Calculated properties

Q: What does r²SCAN give for an O atom (neighbours Ga at 1.87 Å (which has 4 O), In at 2.07 Å (5 O), In at 2.13 Å (4 O); 3.26 Å from the defect) at an O vacancy (charge 0; the missing O was bonded to 2 In and 1 Ga; nearest metals In at 1.9 Å, In at 1.9 Å, Ga at 3.0 Å, In at 3.1 Å and Ga at 3.5 Å) in glassy InGaZnO₄ (remark: not checked against measurements; a learned potential made the glass; with the core hole its sign may differ)?
A: The O 1s binding energy shift in the initial-state approximation, relative to the O mean in the pristine film is -0.28 eV and the O 1s binding energy shift in the initial-state approximation, relative to the same atom without the defect is -0.97 eV.